Calculations on CaCoOS (P6₃mc, No. 186) (at 600 K) with r2SCAN meta-GGA yield a cubic-to-harmonic force ratio in percent at classical thermal displacements of 29, a percentage share of four-phonon interactions in the scattering of heat-conducting phonons of 16 and a percentage contribution of tunneling to thermal conductivity of 4. Calculations on electrons in Sr2GaTaO6 (I4/m) with HSE06+SOC yield a maximum power factor per unit relaxation time (PF/τ) for Seebeck magnitudes ≥ 100 μV/K at 300 K of 10 ×10¹⁰ W/(m K² s). Calculations on electrons in the conduction band of Rb₂HgSnTe₄ (I4̄2m, No. 121) with HSE06+SOC yield a S at carrier concentration 1e+18 cm⁻³ and T = 900 K of -485 μV K⁻¹, a S at carrier concentration 1e+19 cm⁻³ and T = 900 K of -298 μV K⁻¹ and a S at carrier concentration 1e+20 cm⁻³ and T = 900 K of -142 μV K⁻¹. With HSE06 hybrid DFT, we obtain for TeSe₂ (P2₁, No. 4) an electronic contribution to the dielectric constant of 10.1, a n of 3.17, a birefringence of 0.965, a reflectance in the transparent region below the gap of 0.271 and an electronic contribution to the polarizability of 16.8 Å³ per formula unit.